First-principles data

Crystal, Theory, Remark, Activation energy in the easiest direction minus the bulk's [eV], "Activation energy in the easiest direction minus the bulk's, plus the segregation energy [eV]"
chlorine diffusion along the (001) Σ5 twist boundary in fcc Rh, RPBE, the same calculation in r2SCAN missed its lab check; may depend on the cell's width, -0.97, -2.34